First-principles data

compound & symmetry & theory & result \\
\hline
monoclinic TiNb10 & C2/m & r2SCAN meta-GGA & volume per atom 18 Å3/atom \\
FeCoB & Fmmm & r2SCAN meta-GGA & reflectivity for light of wavelength 450 nm 53 %; reflectivity for light of wavelength 550 nm 52 %; reflectivity for light of wavelength 633 nm 56 %; reflectivity for light of wavelength 650 nm 57 % \\